crystal, space group, system, theory, E_f [eV]
MnScTi₂O₆, No. 146, "V_O⁰, under oxygen-rich conditions", DFT (r2SCAN), 6.11